Simulation summary

With PBEsol on r2SCAN geometries, we obtain for substitutional Mn on the Mo site at a stacking fault on the (110) plane in moly disilicide (space group I4/mmm, no. 139) (rigid-body shift (1/4)[1-11]) (remark: not checked against measurements; the guest's magnetic state differs between sites; this method finds another magnetic state) a segregation energy at the site closest to the fault plane (negative = bound) of -0.211 eV.
Calculations on Ru(tmm) adsorbed on Ru(0001) precovered with 11.8 O per nm² (1.02 nm² cell, tmm: trimethylenemethane) with RPBE//rev-vdW-DF2 (remark: the same calculation in rev-vdW-DF2 missed its lab check on clean surfaces) yield a formation energy (reference species: Ru(s), CH4(g), H2(g)) of 6.31 eV.
Calculations on atomic N on Mo(321) with RPBE//rev-vdW-DF2 (remark: the same calculation in rev-vdW-DF2 missed its lab check) yield a formation energy w.r.t. NH3(g) + H2(g) of -0.50 eV.
With LAK on r2SCAN geometries, we obtain for an In atom (with a share of the trapped electrons; neighbours O at 2.15, 2.18, 2.18 and 2.23 Å; nearest metal Ga at 2.99 Å; 2.12 Å from the defect) at an O vacancy (charge 0; the missing O was bonded to 2 In, 1 Ga and 1 Zn; nearest metals Ga at 1.8 Å, In at 2.1 Å, In at 2.1 Å, Zn at 2.5 Å and Ga at 3.5 Å) in a-In–Ga–Zn–O with cation ratio In:Ga:Zn = 5:1:3 (remark: such values missed their lab check, which had only other elements; a learned potential made the glass) a ¹¹⁵In NQCC (C_Q) of 234 MHz and an asymmetry parameter η of the electric field gradient tensor of 0.39.
With HSE06 (partly with r2SCAN force constants) + T-matrix and Boltzmann transport, we obtain for P on O's site in wurtzite ZnO (space group P63mc) (charge -1, no free-carrier scattering, 1e20 defects/cm³, 300 K, relaxation-time approximation) (remark: the same calculation in r2SCAN missed its lab check on dopants that give free carriers; the defect's scattering is probably a little low; the change in the bonds probably reaches beyond the atoms calculated) a frequency at which the cumulative κ_L reaches 50% of its total of 1.7 THz and a phonon MFP at 50% thermal conductivity accumulation of 160 nm.
Calculations on a vacancy of Si in β-Si3N4 (space group P63/m) (charge -3, spin 1/2, about Cs symmetry, nucleus: Si with 4 N at 1.66 to 1.74 Å, 1.66 Å from the atom with the most spin) with PBEsol on HSE06 geometries (remark: the isotropic part lacks core polarization) yield an A_iso(²⁹Si) of 18.6 MHz and a ²⁹Si anisotropic hyperfine parameter b (with A∥ = a + 2b) of -1.79 MHz.
Calculations on the reaction OH* + EtSH → SEt* + H2O (EtSH = ethanethiol) on amorphous HfO2 film surface with an areal OH density of 6.7/nm² (1.19 nm² surface unit cell) with ωB97M-V//r2SCAN+rVV10 (remark: not checked against measurements; one patch of a glass that a learned potential made) yield a ΔE_r for forming the adsorbed products from the non-interacting reactants of -0.86 eV, a reaction energy from the separated reactants to the separated products of 0.12 eV, a net reaction energy with reactants and products at infinite separation and the surface annealed of 0.01 eV and a desorption energy E_des of the gas-phase product of 0.98 eV.
With r2SCAN+rVV10, we obtain for a free-standing (100) nanosheet of β-Ga2O3 (C2/m) containing 6 layers of cations (orientation referred to a 12.2 Å × 3.0 Å × 5.8 Å cell, 2×1 periodic cell, after adsorption of 1 H2O per 35 Å² on each face) (remark: not checked against measurements) a cation interlayer relaxation Δd_1,2 vs. bulk (counted from the surface inward, top and bottom averaged) of 0.0 %, a cation interlayer relaxation Δd_2,3 vs. bulk (counted from the surface inward, top and bottom averaged) of -0.8 % and a cation interlayer relaxation Δd_3,4 vs. bulk (counted from the surface inward, top and bottom averaged) of 0.0 %.